Calculated properties

* NH$_2$/H-terminated Si(100)-(2×1) (one of each per dimer, all NH$_2$ on the same side of the dimer row), Zr atom (bonded to 4 Cl, and to 2 N of the surface) of intact adsorbed ZrCl4, θ = 0.85 nm⁻²: r2SCAN ΔSCF on r2SCAN+rVV10 geometries (remark: not checked against measurements; less sure for a transition metal in a compound) initial-state part of BE(Zr 3d5/2) − BE(3d5/2 of Zr bonded to 4 Cl in ZrCl$_4$ gas) -1.48 eV
* clean (110) surface of tungsten, C atom (bonded to H, N and C, and to W of the surface; one of 2 alike) of intact adsorbed imidazole, θ = 0.88 nm⁻²: RPBE ΔSCF on r2SCAN+rVV10 geometries (remark: not checked against measurements) core-level C 1s binding-energy shift (relative to C bonded to H, C and N in gaseous imidazole, 1.37 and 1.37 Å from its heavy neighbours, after adding the adsorbate-free surface's work function) -1.38 eV
* CH$_3$C(C)CH$_3$(ads) → CH$_3$C(C)CH$_2$(ads) + H(ads) on the Ir(111) surface: rev-vdW-DF2 (remark: this method missed its lab check) E$_a$ from the adsorbed reactant 0.75 eV
* Si0.5Ge0.5(100)-(2×1), with one H on each dimer atom, then modified (H replaced by F: 3.3 per nm²), recoil ejection of F from the surface, kick along the outward normal to the F atom, which has 1 F-Si bond to the surface and is outermost, 1.22 nm² cell at 0 K, one trajectory after a recoil of 6.813 eV: r2SCAN molecular dynamics change in potential energy ΔU at t = 6.77 fs 1.59 eV, change in potential energy ΔU at t = 14.89 fs 3.23 eV, change in potential energy ΔU at t = 23.89 fs 4.32 eV, change in potential energy ΔU at t = 35.89 fs 5.17 eV, change in potential energy ΔU at t = 50.89 fs 5.66 eV, change in potential energy ΔU at t = 67.39 fs 5.63 eV
* Cu [No. 225], S adatom on the (111) surface, hcp-hollow S, 3-fold coordinated by terrace Cu in the middle of a terrace 12.4 Å across, non-reconstructed (557) slab with close-packed A-type edges (square microfacets), 7.6 Å of step per S atom: PBEsol (remark: not checked against measurements) ΔE vs. lowest-energy terrace site 0.10 eV
* zincblende CdS [No. 216], B dopant on a Cd site: r²SCAN Q$_{Bader}$(B), q = +1 1.37 e
* isolated neutral H–Xe atom pair, energies in the center-of-mass system, collision at zero impact parameter, lowest state found: scalar-relativistic MP2 (remark: not checked against measurements) closest-approach distance at 1 eV 1.870 Å, closest-approach distance at 3 eV 1.477 Å, closest-approach distance at 10 eV 1.113 Å, closest-approach distance at 30 eV 0.836 Å, closest-approach distance at 100 eV 0.567 Å, closest-approach distance at 300 eV 0.3681 Å
* C [Fd-3m], B on C's site, neutral, 1 unpaired electron: HSE06 (remark: its small supercell probably lowers the symmetry; rough, as its electronic state depends on the k-points) B-C bond length (2 nearest C atoms) 1.56 Å, d(B–C) for the 3rd nearest C atom 1.59 Å, d(B–C) for the 4th nearest C atom 1.60 Å